DFT results

We ran PW91 on Pt3IrMo4 (Pmm2) (-2.25% biaxial strain in the (001) plane, other dimensions held) and found that its density of states within about 0.2 eV of the Fermi level is 0.534 states/eV per atom.
When HgPSe2 (R-3m) (at 1 GPa) is calculated with PBE+D3, the density of states within about 0.2 eV of the Fermi level is 0.483 states/eV per atom and the mean Fermi velocity is 6.943 10⁵ m/s.